DFT results

Compound  System  Method  Remark  Harmonic free energy of adsorption at 10 Pa (200 °C) [eV]  Harmonic free energy of adsorption at 10 Pa (300 °C) [eV]  Harmonic free energy of adsorption at 10 Pa (400 °C) [eV]
cyclo[C(CH2CH3)CH2CH2CH2CH] adsorbed on Ru(10-11)  -  r²SCAN+rVV10//rev-vdW-DF2  the same calculation in rev-vdW-DF2 missed its lab check on binding energies  -0.74  -0.45  -0.17
HMe-amd adsorbed on Ni/Si-terminated NiSi(111)  HMe-amd: N,N'-dimethylacetamidine  r²SCAN+rVV10//rev-vdW-DF2  the same calculation in rev-vdW-DF2 missed its lab check on binding energies  -1.25  -0.93  -0.61
Al(CH3)ClI adsorbed on Al-terminated γ-TiAl(110)  -  r²SCAN+rVV10//rev-vdW-DF2  the same calculation in rev-vdW-DF2 missed its lab check on binding energies; some starts fell apart, so it may be short-lived; the slab's lower magnetic state isn't used  -0.58  -0.30  -0.03
CO2 adsorbed on Si-terminated Mo5Si3(110)  -  rev-vdW-DF2  this method missed its lab check on binding energies  0.54  0.78  1.02
SiH₃OH on Mo(321)  -  RPBE//rev-vdW-DF2  the same calculation in rev-vdW-DF2 missed its lab check on binding energies; some starts fell apart, so it may be short-lived  -0.34  -0.07  0.21
Si-terminated hexagonal MoSi₂(10-11) with adsorbed MoCl₄  -  rev-vdW-DF2  this method missed its lab check on binding energies; the surface itself rearranges; some starts fell apart, so it may be short-lived  -1.09  -0.81  -0.52
Al(EtCp) adsorbed on Al/Co-terminated CoAl(110)  -  r²SCAN+rVV10//rev-vdW-DF2  the same calculation in rev-vdW-DF2 missed its lab check on binding energies; the slab's lower magnetic state isn't used  -2.31  -2.03  -1.76
Al(N(CH3)2)2(MeCp) adsorbed on Al/Sc-terminated Al3Sc(111)  -  optB88-vdW//rev-vdW-DF2  the same calculation in rev-vdW-DF2 missed its lab check on binding energies  -0.62  -0.28  0.06
CO on Ir(111)  -  RPBE//rev-vdW-DF2  the same calculation in rev-vdW-DF2 missed its lab check on binding energies  -0.63  -0.39  -0.16
AlH3 adsorbed on Rh(111)  -  RPBE//rev-vdW-DF2  the same calculation in rev-vdW-DF2 missed its lab check on binding energies  -1.92  -1.68  -1.46
CH₃F(ads) on Al₃Ti(110) with Al termination  -  r²SCAN+rVV10//rev-vdW-DF2  the same calculation in rev-vdW-DF2 missed its lab check on binding energies  0.73  0.93  1.12
CH₃C(CH₂)CCH* on mixed Ru/Si-terminated RuSi(110) (CsCl structure)  -  rev-vdW-DF2  this method missed its lab check on binding energies  -0.92  -0.60  -0.28
atomic Cl adsorbed on Co/Si-terminated CoSi(100)  -  r²SCAN+rVV10//rev-vdW-DF2  the same calculation in rev-vdW-DF2 missed its lab check on binding energies; the slab's lower magnetic state isn't used  -2.55  -2.35  -2.15
cyclo[CH2CH2CH2CH2CH2CH2] adsorbed on Si-terminated tetragonal WSi2(112)  -  r²SCAN+rVV10//rev-vdW-DF2  the same calculation in rev-vdW-DF2 missed its lab check on binding energies  0.64  0.86  1.08
cyclo[CH(SiH3)CHCHCHCH] adsorbed on Sc/Si-terminated ScSi(010) (axes c < a < b)  -  RPBE//rev-vdW-DF2  the same calculation in rev-vdW-DF2 missed its lab check on binding energies; the program warned about an electronic state  0.45  0.74  1.02
SiH₃N(CH₃)₂(ads) on Mo₃Si(110) with Si termination  -  r²SCAN+rVV10//rev-vdW-DF2  the same calculation in rev-vdW-DF2 missed its lab check on binding energies  -0.98  -0.68  -0.38